DFT results

wurtzite AlN with Nd on 4.17% of the cation sites, stress-free, one quasi-random Al46Nd2N48 cell
functional: LDA
remark: the same calculation in r2SCAN+rVV10 missed its lab check
high-frequency relative permittivity ε$_{∞}$ perpendicular to c: 4.71
optical dielectric constant along the c-axis: 4.88

aqueous cleavage of the Zn-O bond of Zn(OH)(H2O)2-OZn(OH)(H2O)2 (a cluster model of an oxide of In, Ga, Zn or Sn, such as IGZO or ITO) by water, 3 further explicit waters, in pure water, hydrolysis
functional: LC-ωPBE-D3(BJ)/SMD//B3LYP-D4
remark: this method missed its lab check; the change with temperature is unreliable; the metal has fewer neighbors than in many solids, so may react far more easily than its film; the metal may hold too few waters; ωB97M-V's barriers on metals are below measured ones; forms with a further bridge, which can be much lower, were left out
log10 of the Eyring rate constant per bond (s⁻¹) in pure water at 80 °C: 7.1
log10 of the Eyring rate constant per bond (s⁻¹) in pure water at 160 °C: 6.5